First-principles data

RPBE//r2SCAN+rVV10 run on amorphous SiO2 with 4.1 OH/nm², reaction O-H* + O-Si(nPr)(OMe)2* → (O)2Si(nPr)(OMe)* + MeOH (later ligand exchange; following O-H* + Si(nPr)(OMe)3 → O-Si(nPr)(OMe)2* + MeOH; the grafted Si is bonded to one O of the surface), surface cell area 1.45 nm² (remark: r2SCAN+rVV10 missed its lab check on barriers; one patch of a glass that a learned potential made; the saddle covers only part of the step) finished: barrier height = 1.40 eV, barrier for the back reaction of the adsorbed products = 1.39 eV